compound & symmetry & case & functional & remark & result \\
\hline
cubic nickel monoaluminide (NiAl) & Pm$\bar{3}$m & Li diffusing by the vacancy mechanism, on the Ni sublattice, in a pair with one Ni vacancy & RPBE on r2SCAN geometries & not checked against measurements & impurity–vacancy binding energy (positive if attractive) 0.05 eV \\
H_i close to the Si(110)–SiO$_2$ boundary & - & 0.0 Å into the Si from interface 2, bonded to 1 O at charge +1, bonded to 1 Si at charge -1 & r²SCAN & one site in one model; a charge may be bound only by the small cell; its depth differs with its charge; the same calculation in HSE06 missed its lab check & spacing of the (q/q−1) and (q+1/q) charge transition levels, U_eff = ε(q/q−1) − ε(q+1/q), at q = 0 -0.36 eV \\
cubic gallium monoarsenide & - & Ga vacancy (V$_{Ga}$), total magnetic moment 3 μB for q = 0 and 2 μB for q = -1 & HSE & the spin is unsure & ΔQ (0/-1) 3.51 amu^½ Å; largest atomic displacement between the 0 and -1 charge states 0.26 Å \\
isolated neutral K–Bi atom pair & - & lowest state found, referenced to the free atoms & scalar-relativistic ωB97M-V & not checked against measurements & E$_{int}$ at R = 0.7 Å 752.7 eV; E$_{int}$ at R = 0.8 Å 465.2 eV; E$_{int}$ at R = 0.9 Å 300.8 eV; E$_{int}$ at R = 1 Å 200.6 eV \\
the gas-phase dissociation CH2NHMe⁻ → MeN=CH2 + H⁻ & - & parent molecule: methylaminomethyl radical & ωB97M-V//ωB97X-D3(BJ) & not checked against measurements; more diffuse functions might bind the anion more; the ion is at best metastable & D(0 K) 0.23 eV \\
second transition state in the aqueous cleavage of the Hf-O bond of Hf(OH)3-OY(OH)2(H2O) (a cluster model of doped or mixed HfO2) by HF with H3O⁺ & - & 3 further explicit waters, etchant at 1 mol/L, its parts already together, a path on which the metal first binds the new group; at this point: 2 H transfers & B3LYP-D4/C-PCM & - & hafnium–oxygen separation along the bond to the leaving group 2.491 Å; absolute value of the imaginary frequency 556 cm⁻¹ \\
InGaZnO$_4$:Sb (R3m, 11.1% substitution on the Zn site, [Sb] = 1.4×10²¹ cm⁻³) & - & non-SOC calculation, crystal with distinct Ga and Zn layers, ordered array of charge-neutral dopants, undoped lattice constants from r2SCAN & r²SCAN & the same calculation in HSE06 missed its lab check & electron optical mass parallel to c for the rigid-band host at equal carrier concentration 0.519 m_e; free-carrier optical mass for light polarized perpendicular to c (rigid-band host, equal electron concentration) 0.444 m_e \\
a-Al$_2$O$_3$ with a surface OH coverage of 7.2 per nm² & - & MoOCl4 adsorbed on a full inhibitor layer of (dimethylamino)trimethylsilane (bound by SiMe3(NMe2) + H* → SiC3H9* + C2H7N; 2.7 per nm²), 1.11 nm² supercell & transition-state theory on HSE06-D3(BJ)//r2SCAN+rVV10 & not checked against measurements; one patch of a glass that a learned potential made; the slab has a lower form; with estimated vibrations & Arrhenius activation energy of molecular desorption at 400 °C 0.72 eV; log10 of the first-order rate constant for molecular desorption in s⁻¹ at 250 °C 9.6; log10 of the first-order rate constant for molecular desorption in s⁻¹ at 400 °C 11.2; log10 of the first-order rate constant for molecular desorption in s⁻¹ at 550 °C 12.1 \\